- YAl3In2N6 in P3m1, oxygen substituting for nitrogen (site 1 of 6), 1-in-24 replacement: GGA-PBEsol (remark: doubtful) net magnetic moment of the simulation cell (spin only) 0.111 μ_B, maximum atom-resolved spin moment 0.008 μ_B
- Mo6CoAl in Pm-3: GGA-PBE DOS within ~0.4 eV of EF 0.936 states/eV per atom, spin polarisation in the vicinity of the Fermi level -9.84 %, maximum atom-resolved spin moment 0.451 μ_B
- Zn2GaAl3O8 in R-3m, Cu substituting for Zn, 1 in 4: GGA-PBEsol substitutional energy 2.7 eV
- Mo3S4SeTe in Cm: GGA-PBEsol hole effective mass mh* harmonically averaged over directions 0.924 m₀
- ordered Mg0.75Zn0.25S in P-43m: HSE calculated electronic band gap 4.0 eV
- orthorhombic Cu2GeSe3 in Imm2, (100) surface, 8.0 Å film: PBE+D3(BJ) work function Φ 5.0 eV
- (100) YCuAs2 surface in P4/nmm, slab thickness = 3.9 Å: GGA-PBEsol mean nearest-neighbour distance 2.543 Å, slab thickness between the outermost nuclei 3.398 Å, shortest interatomic distance 2.419 Å
- ordered Hf1.5Zr1.5CN in P1: LDA DOS within ~0.4 eV of EF 0.508 states/eV per atom
- (111) Ag3Zn surface in Pm-3m, slab thickness = 4.6 Å: PET-OMAD-S (machine-learned potential) surface energy 1.0 J m⁻²
- (110) OsRhAl2 surface in Fm-3m, slab thickness = 8.4 Å: GGA-PBEsol mean nearest-neighbour distance 2.548 Å, slab thickness between the outermost nuclei 6.368 Å, shortest interatomic distance 2.524 Å
- HfZrTiSiO8 in I-4m2: GGA-PBE bulk modulus 200 GPa
- WMoO6 in Pmc21: rev-vdW-DF2 hole effective mass mh* harmonically averaged over directions 1.752 m₀